First-principles data

| Crystal | Symmetry | Method | Remark | Mixing energy relative to In$_{2}$PAs and Ga$_{2}$PAs in the P-4m2 structure [meV/atom] |
|---|---|---|---|---|
| InGaPAs | I2$_{1}$2$_{1}$2$_{1}$, orthorhombic | PBE+D3(BJ) | doubtful: it includes the strain energy of another functional's geometry | 7.328 |